Compound & Symmetry & System & Functional & Remark & Result \\
\hline
a-Ru₂₄W₃₆N₄₀ & - & rapidly cooled from the liquid state & GGA-PBEsol & a learned potential made the glass & density 13.0 g/cm³ \\
solid Co(C10H16BN4)2 (C10H16BN4 has SMILES Cc1cc(C)n([BH2-]n2nc(C)cc2C)n1) & - & molecular crystal, space group P21/c, 4 formula units per primitive cell & rev-vdW-DF2 & - & density 1.373 g/cm³; lattice constant along the unique axis 13.837 Å \\
a-Ru₇₂Al₁₈C₁₀ & - & rapidly cooled from the liquid state & GGA-PBEsol & some light atoms bonded to each other; a learned potential made the glass & density 10.0 g/cm³ \\
solid Zr(C12H28N2Si2)2 (C12H28N2Si2 has SMILES C[Si](C)(C)[N-]C1CCCCC1[N-][Si](C)(C)C) & - & molecular crystal, space group P31, 3 formula units per primitive cell & rev-vdW-DF2 & - & density 1.192 g/cm³; lattice constant a 10.252 Å; lattice constant c 27.753 Å \\
cubic Cu & Fm-3m, no. 225 & rhodium atoms randomly occupying copper lattice sites, 2.9 defects per 100 lattice sites & GGA-PBEsol & - & density 9.45 g/cm³; volume change from the perfect crystal with as many sites (uncertain by 0.5 points or more) 0.9 % \\
Sc-doped polar orthorhombic Hf₀.₇₅Zr₀.₂₅O₂ (Pca2₁) with Sc on 12.5% of cation sites and charge-compensating vacancies on 3.12% of O sites & - & 0 GPa, Hf₂₁Zr₇Sc₄O₆₂ quasirandom supercell, single configuration & r2SCAN+rVV10 & - & density 8.670 g/cm³; effective polar phonon frequency 277 cm-1 \\
hexagonal intermetallic Al₃Y & P6₃/mmc, no. 194 & randomly distributed Y vacancies, c = 6.2/100 per lattice site, or 25% relative to Y sites only & GGA-PBEsol & a cell changed shape, which a film might not allow & density 3.36 g/cm³; volume change from the perfect crystal with as many sites (uncertain by 0.5 points or more) -5.0 % \\